Formula	Symmetry	Case	Theory	Remark	Result	measured
tetragonal silver gallium disulfide	-	-1.5% uniaxial strain along [001]	GGA-PBEsol	doubtful	relative permittivity εr (electronic contribution, averaged over directions) 7.556; n_avg (long-wavelength limit, mean over directions) 2.749	unstrained AgGaS2 (chalcopyrite, I-42d): electronic permittivity 5.7, refractive index 2.4
Ba2MgSeO6	Fm-3m, no. 225	-	GGA-PBEsol	doubtful	relative permittivity εr (electronic contribution, averaged over directions) 4.564; n_avg (long-wavelength limit, mean over directions) 2.136	-
YSc3O8	Cm, no. 8	-	r2SCAN+D3(BJ)-ATM	-	relative permittivity εr (electronic contribution, averaged over directions) 4.330; n_avg (long-wavelength limit, mean over directions) 2.081	-
Mg5ZnS2Se2Te2	P1, no. 1	-	r²SCAN	-	relative permittivity εr (electronic contribution, averaged over directions) 4.727; n_avg (long-wavelength limit, mean over directions) 2.174	-
BaSrAuAs	F-43m	-	EV93	doubtful	relative permittivity εr (electronic contribution, averaged over directions) 17.55; n_avg (long-wavelength limit, mean over directions) 4.189	-
CaSn2Se3	Immm, no. 71	+0.75% shear strain between [001] and [010]	GGA-PBEsol	doubtful	relative permittivity εr (electronic contribution, averaged over directions) 19.62; n_avg (long-wavelength limit, mean over directions) 4.430	-
TeAsBr	P63mc, no. 186	-	DFT-LDA	doubtful	relative permittivity εr (electronic contribution, averaged over directions) 15.14; n_avg (long-wavelength limit, mean over directions) 3.891	-
YAgSn2S4	P2/m, no. 10	-1% uniaxial strain along [001]	r²SCAN	doubtful	relative permittivity εr (electronic contribution, averaged over directions) 10.94; n_avg (long-wavelength limit, mean over directions) 3.308	-
KRbGa2Te4	I422, no. 97	-	GGA-PBEsol	doubtful	relative permittivity εr (electronic contribution, averaged over directions) 7.825; n_avg (long-wavelength limit, mean over directions) 2.797	-
InAl4P2Sb3	Cm	-	GGA-PBEsol	doubtful	relative permittivity εr (electronic contribution, averaged over directions) 11.85; n_avg (long-wavelength limit, mean over directions) 3.443	-
K3SbSe3	R3m, no. 160	on the lattice of K3SbTe3	AM05	-	relative permittivity εr (electronic contribution, averaged over directions) 3.946; n_avg (long-wavelength limit, mean over directions) 1.987; refractive index difference ne − no -0.232	-
Ba2Ga2TaNbO10	P-1, no. 2	-	r²SCAN	-	relative permittivity εr (electronic contribution, averaged over directions) 4.188; n_avg (long-wavelength limit, mean over directions) 2.046	-
Ga2AlPAs2	Cm, no. 8	-	r²SCAN	-	relative permittivity εr (electronic contribution, averaged over directions) 9.647; n_avg (long-wavelength limit, mean over directions) 3.106	-
InAl4SbAs4	Imm2, no. 44	+1.5% biaxial strain in the (001) plane	GGA-PBEsol	doubtful	relative permittivity εr (electronic contribution, averaged over directions) 11.19; n_avg (long-wavelength limit, mean over directions) 3.346	-
In2AlGaSe6	P1, no. 1	-	GGA-PBEsol	doubtful	relative permittivity εr (electronic contribution, averaged over directions) 8.110; n_avg (long-wavelength limit, mean over directions) 2.848	-
Be2Zn2Te3Se	C2	-	GGA-PBEsol	-	relative permittivity εr (electronic contribution, averaged over directions) 7.984; n_avg (long-wavelength limit, mean over directions) 2.825	-
Sr3Ca2ZnN3Cl3	Cm	-	GGA-PBEsol	-	relative permittivity εr (electronic contribution, averaged over directions) 4.953; n_avg (long-wavelength limit, mean over directions) 2.225	-
Na2Tl2Se5S	Cm, no. 8	-	GGA-PBEsol	doubtful	relative permittivity εr (electronic contribution, averaged over directions) 12.93; n_avg (long-wavelength limit, mean over directions) 3.596	-
Rb2KIrBr6	Fm-3m, no. 225	-	GGA-PBEsol	-	relative permittivity εr (electronic contribution, averaged over directions) 3.443; n_avg (long-wavelength limit, mean over directions) 1.856; refractive index difference ne − no 0.000	-
Mg2HgZnSe4	Pmm2, no. 25	-	r2SCAN+D3(BJ)	-	relative permittivity εr (electronic contribution, averaged over directions) 5.932; n_avg (long-wavelength limit, mean over directions) 2.436	-
LiZn2AlO4	I-42m, no. 121	-	EV93	-	relative permittivity εr (electronic contribution, averaged over directions) 3.329; n_avg (long-wavelength limit, mean over directions) 1.825; refractive index difference ne − no -0.001	-
Ga2SeSTe	Cc, no. 9	-	GGA-PBEsol	-	relative permittivity εr (electronic contribution, averaged over directions) 7.147; n_avg (long-wavelength limit, mean over directions) 2.673	-
BaLaF5	C2/c, no. 15	-	GGA-PBEsol	-	relative permittivity εr (electronic contribution, averaged over directions) 2.645; n_avg (long-wavelength limit, mean over directions) 1.626	-
Ba2LaTaO6	C2/m, no. 12	-	r²SCAN	-	relative permittivity εr (electronic contribution, averaged over directions) 4.312; n_avg (long-wavelength limit, mean over directions) 2.077	-